Calculated properties

compound  space group  case  functional  remark  result
WC  P-6m2  Rh migration by the vacancy mechanism, on C's site, paired with a vacancy of C  DFT-r2SCAN  not checked against measurements; an upper bound; activation energies built on it missed their lab check  in-plane migration barrier, (001) plane 3.93 eV; upper bound on the 3D migration barrier 5.15 eV; energy of the highest solute–vacancy exchange transition state above the lowest-energy solute–vacancy pair 1.27 eV
transition state for diffusion of O into the Si/Ti-terminated C54-TiSi2(131) surface  -  axes a < b < c, 1.4 O atoms/nm², between its most stable site up to 2.15 Å deep and that 2.15 to 4.3 Å deep  rev-vdW-DF2  -  maximal displacement magnitude among host atoms 1.23 angstrom; host strain energy E_strain 1.08 eV
cyclo-CH2CH2CH2CH2CH2 adsorbed on the Al/Ru-terminated RuAl(110) surface  -  -  rev-vdW-DF2  -  zero-point energy change on adsorption (ΔZPE) -0.05 eV; net charge of the adsorbed species by Bader analysis -0.01 e; Δφ on adsorption at 1.01 nm² per adsorbate -0.62 eV; top harmonic vibrational frequency of the adsorbed species 3005 1/cm
Cu  No. 225  Ag-P complex formed by replacing two Cu atoms with one Ag and one P, 108-site supercell, pair separation 3.61 Å, lattice-site separation 3.57 Å, 4 common host neighbors  PBEsol on rescaled r²SCAN geometries  the same calculation in r2SCAN missed its lab check on indium's pairs in Cu and Ag  binding energy Eb (positive values indicate an attractive interaction) 0.002 eV
amorphous Ga-Zn oxide (Ga:Zn = 1:1)  -  O atom (bonded to 1 Ga and 3 Zn at 1.88 to 2.13 Å), defect-free, quenched sample 3  DFT-r2SCAN  such values missed their lab check; a learned potential made the glass  ¹⁷O quadrupole coupling C_Q (eQV_zz/h) -1.71 MHz; EFG tensor asymmetry 0.85
rutile GeO2 (P42/mnm) with F on 3.12% of the O sites (2.2×10²¹ cm⁻³)  -  periodic array of neutral dopants, at the undoped r2SCAN lattice, no spin-orbit coupling  DFT-r2SCAN  the same calculation in HSE06 missed its lab check  Burstein–Moss shift of the undoped host at the same electron concentration in the rigid-band approximation 1.869 eV; m*_opt (undoped host, rigid bands, same electron concentration) 0.557 m₀; unscreened ħω_p (undoped host, rigid bands, same electron concentration) 2.35 eV
palladium adatom on molybdenum (100)  -  -  DFT-PBEsol  the same calculation in r2SCAN+rVV10 missed its lab check on metal adatoms  Eb of the adatom relative to the free atom (negative = bound) -5.047 eV
solid C12H28GeN2S2Te (SMILES CN(C)CC(C)(C)[S][Ge]1([Te-])[S]C(C)(C)C[N+]1(C)C)  -  molecular crystal in the P21/c structure, primitive cell of 4 formula units  rev-vdW-DF2  -  Ge-Te bond length (avg.) 2.516 angstrom; Ge-S bond length (avg.) 2.276 angstrom; Ge-N bond length (avg.) 2.245 angstrom; shortest intermolecular tellurium–hydrogen contact distance 2.91 angstrom; shortest intermolecular sulfur–carbon contact distance 3.50 angstrom; shortest intermolecular carbon–hydrogen contact distance 2.85 angstrom
ZnInGaO4  No. 160  Pb_Ga, modeled as ordered, q = +1 defects at 1E20/cm³, no phonon scattering by electrons or holes  r²SCAN + T-matrix and Boltzmann transport  this method missed its lab check on dopants that give free carriers; the real, disordered material conducts heat much less well  average phonon-defect relaxation rate 1/τ at 0.5 THz, mass mismatch only 0.024 ns⁻¹; average phonon-defect relaxation rate 1/τ at 1 THz, mass mismatch only 0.44 ns⁻¹; average phonon-defect relaxation rate 1/τ at 1.5 THz, mass mismatch only 3.2 ns⁻¹; average phonon-defect relaxation rate 1/τ at 2 THz, mass mismatch only 12 ns⁻¹; average phonon-defect relaxation rate 1/τ at 3 THz, mass mismatch only 24 ns⁻¹; average phonon-defect relaxation rate 1/τ at 4 THz, mass mismatch only 42 ns⁻¹
Zn2SiO4 (amorphous)  -  reaction Si-O + HCl → Si-Cl + H-O of one molecule with one Si-O bond, in the product, attacked Si[4O] on a representative 1.63 Å bond, leaving O[1Si, 2Zn] at 122° and 129° to the bond  r²SCAN+rVV10  a learned potential made the glass; other bonds change too; the molecule falls apart with no barrier  leaving-group distance d(Si–O_lg) at the attacked Si 3.13 angstrom; d(Si–Cl) between the attacked atom and the Cl from the molecule 2.06 angstrom; Cl(molecule)–H(transferred) distance 3.89 angstrom; interatomic distance between the departing O and the migrating H 0.98 angstrom
alpha-cristobalite SiO2 (101) surface carrying 4.9 × 10¹⁴ single silanols/cm²  -  band of the Si-O stretch of OH bonded to Si (mixed with the motion of the slab's own bonds; bend of OH bonded to Si; one mode per cell) at the reacting site before the step O-Hf(C5H5)(NMe2)(OH)* + H2O → O-Hf(C5H5)(OH)2* + HNMe2 (earlier: HfCp(NMe2)3 binds at O-H and loses NMe2 as HNMe2, then H2O replaces the grafted group's NMe2 with OH, releasing HNMe2), cell area 1.6 nm²  r²SCAN+rVV10  -  ⟨d⟩ of the stretching bonds 1.630 angstrom; longitudinal Cartesian force constant between the bonded atoms 26.0 eV/Å²; fraction of the band's vibrational character from the assigned motion 61 %
gaseous SiF2(OH)  -  name: difluoro(hydroxo)silicon  binary-encounter-Bethe (BEB) theory on G0W0 levels//ωB97X-D3(BJ)  this method missed its lab check  peak total electron-impact ionisation cross-section 6.71 Å²
clean rutile GeO2(110)  -  ordered monolayer of the thiol C6H6S (R-SH → RS* + H*, R = phenyl, H* on a surface anion), 3.74 × 10¹⁴ molecules/cm², 2 per cell  r²SCAN+rVV10 on rev-vdW-DF2 geometries  this kind of calculation missed its lab check; sensitive to the slab's thickness; such changes were mostly too negative  change in work function after coating, taken as the vacuum-level step with band bending neglected -1.90 eV
F diffusion toward the bulk at the Si-terminated PtSi(011) surface  -  cell convention b < a < c, the least tightly bound atom in a 10.1 F/nm² overlayer (8 per cell), the others kept adsorbed, most stable site on the surface → most stable site with depth d ≤ 2.37 Å  rev-vdW-DF2 + harmonic transition-state theory  not checked against measurements; the layer reconstructs the surface, and other reconstructions may be lower; metastable, as a structure with a displaced host atom lies lower; the saddle leads to a state with a displaced host atom; the saddle leads to a state with another adatom moved  log₁₀ rate constant (s⁻¹) at 200 °C -20.0; log₁₀ rate constant (s⁻¹) at 300 °C -14.3; log₁₀ rate constant (s⁻¹) at 400 °C -10.3
wurtzite Al0.75Sc0.25N co-doped with Mg (8.33% of cation sites) and Ti (8.33% of cation sites)  -  unstressed, one Al28Sc12Ti4Mg4N48 SQS, uniform polarity inversion across the flat-layer hexagonal state  DFT (LDA)  not checked against measurements  barrier height for polarization switching 25.7 meV per formula unit; relative energy of the reversed state (initial state = 0, dopants not redistributed) 10.1 meV per formula unit; ferroelectric polarization Ps along c, half of the total reversal 2P_s 104.7 μC cm⁻²
the gas-phase dissociative ionization e⁻ + Te(NH2)(NEt2) → Te(NH2)⁺ + NEt2 + 2 e⁻  -  -  r²SCAN-D4//ωB97X-D3(BJ)  not checked against measurements; a ground state's spin is unsure  thermodynamic threshold energy at 0 K 9.65 eV
adsorbate-free α-Al2O3(1-102)  -  etch step *OH + *OH → *O + H2O(g) (H2O forming from OH and a neighbouring OH; once the site has reacted with 2 HBr), 1.22 nm² surface cell  RPBE//r²SCAN+rVV10  not checked against measurements; other bonds change too; the initial surface may have a lower form  reaction energy (to the separated products, at the best site found) 2.10 eV
Ti2AlN  No. 194  O bound to the Ti vacancy, oxygen with 3 Al and 1 Ti in its coordination shell  DFT-r2SCAN  -  O LVM energy (lowest of 3 modes, fixed host) 42 meV; intermediate ħω of the three localized O modes in a rigid host lattice 67 meV; ħω_max of the three O modes (fixed host) 67 meV
amorphous In-Ga oxide (In:Ga = 2:1)  -  In atom (bonded to 5 O; 3.64 Å from the defect) at interstitial H (charge -1; as a hydroxyl; nearest metals Ga at 2.4 Å, In at 2.5 Å, In at 2.6 Å, In at 2.6 Å and In at 2.9 Å)  DFT-r2SCAN  such values missed their lab check, which had only other elements; a learned potential made the glass; it may ionize in a larger cell; metals trap two of the electrons, and in HSE06 such forms are almost never as stable as charge +1  ¹¹⁵In quadrupole coupling C_Q (eQV_zz/h) 227 MHz; EFG tensor asymmetry 0.58
chromium adatom on tantalum (110)  -  -  r²SCAN+rVV10  this method missed its lab check on barriers  adatom migration barrier for hopping in the most favourable direction 0.260 eV
the reaction Ru(cymene)(chd)* → Ru(cyclo[CH2CHCHCHCHCH])(cymene)* + H* on Ru(0001) precovered with 5.0 O per nm²  -  1.59 nm² cell, chd: 1,3-cyclohexadiene, cymene: p-cymene  RPBE//rev-vdW-DF2  any barrier to entering the layer is left out  ETS − E(gas-phase reactant) 1.65 eV
amorphous oxide with a metal composition of In:Ga:Zn = 5:1:6  -  O atom (bonded to 1 In and 3 Zn; 3.66 Å from the defect) at interstitial H (charge -1; as a hydroxyl; nearest metals Zn at 2.6 Å, In at 2.7 Å, Ga at 2.8 Å, Zn at 2.8 Å and In at 2.8 Å)  LAK on r²SCAN geometries  such values missed their lab check; a learned potential made the glass; it may ionize in a larger cell; metals trap two of the electrons, and in HSE06 such forms are almost never as stable as charge +1  ¹⁷O quadrupole coupling C_Q (eQV_zz/h) 3.35 MHz
dissociation of adsorbed CH2CCH into adsorbed CHCCH and H on the Hf/N-terminated HfN(100) surface  -  -  rev-vdW-DF2  not checked against measurements  ΔrE for separately adsorbed species 0.26 eV
intermediate 1 in the scission of the Sc-O bond of Sc2O3 (cluster model Sc(OH)2(H2O)-OSc(OH)2(H2O)) by the HF2⁻ anion in an aqueous medium  -  3 further explicit waters, etchant at 1 mol/L, a path on which the metal first binds the new group; at this point: with the bond whole and a new group other than water on the metal  ωB97M-V/SMD//B3LYP-D4  -  Wiberg bond index (WBI) for the Sc-O bond to the departing group 0.42
freestanding (101)-oriented tetragonal HfO2 (P42/nmc) thin film with a thickness of 6 cation layers  -  Miller indices referred to a 3.6 × 3.6 × 5.2 Å cell, clean surfaces, 1 Ba substituting for Hf and 1 O vacancy per 45 Å² cell, dopants in the central layers  LDA on r²SCAN+rVV10 geometries  not checked against measurements; includes the doped film's leaving its phase  magnitude of the doping-induced change in the vacuum-level step 0.44 eV
amorphous In-Ga-Zn oxide (In:Ga:Zn = 1:1:4)  -  Zn atom (bonded to 4 O; 2.59 Å from the defect) at interstitial H (charge +1; as a hydroxyl; nearest metals Zn at 2.4 Å, Ga at 2.4 Å, Zn at 2.6 Å, In at 2.7 Å and Ga at 3.3 Å)  HSE06 on r²SCAN geometries  such values missed their lab check; a learned potential made the glass; includes a lasting rearrangement of the glass  ⁶⁷Zn quadrupolar coupling constant C_Q 37.3 MHz
Ta2O5 (amorphous)  -  reaction Ta-O + CH3OH → Ta-OCH3 + H-O of one molecule with one Ta-O bond, in the product state for one representative 2.11 Å Ta–O bond, attacked Ta initially coordinated by 6 O, leaving O by 3 Ta at 104° and 127° to that bond  r²SCAN+rVV10  a learned potential made the glass; other bonds change too; the attacked bond doesn't fully break  QTAIM charge of the attacked Ta center 2.93 e; leaving O Bader charge -1.32 e; AIM charge on the oxygen atom from the reactant molecule -1.21 e; net atomic charge of the transferred H from Bader analysis 0.65 e
4H-SiC  -  nearest-neighbor C_Si–P_Si pair, 4H polytype, charge 0, spin 1/2, on the quasi-cubic site of Si and the quasi-cubic site of Si, about C1 symmetry, nucleus: C with 3 C at 1.56 to 1.57 Å, part of the defect and with the most spin  r²SCAN on HSE06 geometries  this charge is never the stable one; in a test radical the isotropic part was over 25% off the all-electron value  ¹³C isotropic hyperfine parameter a_iso 179 MHz; axial component b of the carbon-13 hyperfine tensor (A∥ = a + 2b) 63.6 MHz
hydroxylated wurtzite ZnO(0001), with 5.6 bridging OH per nm²  -  surface Zn atom (bonded to 3 O, and to N of the adsorbate; 1.3 Å below the adsorbate-free surface's top heavy atom) beside intact adsorbed HNMe2, coverage 0.92 per nm²  PBEsol ΔSCF on r²SCAN+rVV10 geometries  the slab has an unscreened polarization field; the slab's own field lowers the top's lines by roughly 0.2 eV against the substrate's; its calibration, in a metal, may not carry over; a bond of the surface opens  BE(Zn 2p3/2) relative to E_vac of the surface prior to adsorption (single-line experimental calibration) 1024.25 eV
monoclinic Ga2O3  -  Mo_Ga, charge +2, spin 1/2, on the Ga site with 6 O at a mean 2.00 Å, about Cs symmetry, nucleus: O with 1 Mo at 1.91 Å and 2 Ga at 1.93 Å, 1.91 Å from the atom with the most spin  PBEsol on HSE06 geometries  -  ¹⁷O Fermi contact term 2.24 MHz; anisotropic ¹⁷O hyperfine coupling constant b (A∥ = a + 2b) 1.81 MHz; quadrupolar coupling constant χ of oxygen-17 3.54 MHz; spin density integrated over the atom's Voronoi cell -0.009 electrons
InAl3As4  No. 215  Ru_In, ordered phase of the alloy  DFT-HSE06  -  ZPL (e⁻ capture at q = +1) 1.35 eV; Franck–Condon shift for electron capture at charge +1 0.21 eV; mean phonon energy Eph for capture of an electron by the +1 charge state 27 meV; lower-bound Huang-Rhys factor for capture of an electron by the defect with charge +1 7.6; classical barrier height Eb for radiationless electron capture at defect charge +1 1.58 eV; peak photon energy emitted if electron capture by the +1 charge state is radiative 1.14 eV
polar orthorhombic (Pca21) ZrO2 with La on 3.12% of the cation sites and Cl on 1.56% of the anion sites  -  stress-free, one quasi-random Zr31LaO63Cl cell, uniform polarization reversal through the tetragonal structure  DFT (LDA)  not checked against measurements  barrier height for polarization switching 50.7 meV per formula unit; relative energy of the reversed state (initial state = 0, dopants not redistributed) 11.2 meV per formula unit; ferroelectric polarization Ps along c, half of the total reversal 2P_s 54.5 μC cm⁻²